First-principles data

Crystal & Symmetry & System & Method & Result \\
\hline
NpSi2 & C2/c, #15 & - & HSE & DOS near EF (about ±0.4 eV) 0.473 states/eV per atom; largest local spin magnetic moment μ_spin 3.687 μB \\
HfNb2B4 & Immm, #71 & Ga-for-B substitution (9-fold site), 1 out of 20 & HSE & DOS near EF (about ±0.4 eV) 0.149 states/eV per atom \\